Simulation summary

Formula  Symmetry  Case  Functional  Remark  Result
In3Te4  R-3m, no. 166  2D sheet, 1 layer thick  LDA (VWN)  -  mean density of states in a window of roughly ±0.2 eV centred on EF 0.203 states/eV per atom
TiGeSi  Imm2, no. 44  -  LDA  -  mean density of states in a window of roughly ±0.2 eV centred on EF 0.536 states/eV per atom; mean Fermi speed 5.543 10⁵ m/s
ordered Zr0.5Ti0.5N(11-20) surface  R-3m, no. 166  7.8-Å-thick slab  PBEsol  doubtful  mean density of states in a window of roughly ±0.2 eV centred on EF 0.471 states/eV per atom
Ru  -  (10-10) film, about 12 Å thick, with Ir for the outermost Ru  AM05  -  mean density of states in a window of roughly ±0.2 eV centred on EF 1.077 states/eV per atom
Mg2Sn(10-10) surface  P-62m, no. 189  9.7-Å-thick slab  LDA  -  mean density of states in a window of roughly ±0.2 eV centred on EF 0.435 states/eV per atom
Mo(111) surface  -  7.2-Å-thick slab  PBE  -  mean density of states in a window of roughly ±0.2 eV centred on EF 0.947 states/eV per atom
CuO  P42/mmc  -  PBEsol  -  mean density of states in a window of roughly ±0.2 eV centred on EF 0.559 states/eV per atom; mean Fermi speed 2.969 10⁵ m/s
NbMoS4  C2/m, no. 12  2D sheet, 1 layer thick  PBE+D3(BJ)  -  mean density of states in a window of roughly ±0.2 eV centred on EF 0.496 states/eV per atom
CrO2  -  thin (100)-oriented layer, film thickness ~9 Å  PBE  -  mean density of states in a window of roughly ±0.2 eV centred on EF 0.367 states/eV per atom; spin polarization P close to the Fermi level 99.99 %; highest spin moment of any atom 2.225 μ_B
Si3C2Ge  Imm2  -  PBEsol  -  mean density of states in a window of roughly ±0.2 eV centred on EF 0.131 states/eV per atom
B19 MoPt(100) surface  -  11.3-Å-thick slab  PBEsol  -  mean density of states in a window of roughly ±0.2 eV centred on EF 0.992 states/eV per atom
ZrTaSi4(110) surface  F222, no. 22  6.4-Å-thick slab  PBEsol  -  mean density of states in a window of roughly ±0.2 eV centred on EF 0.581 states/eV per atom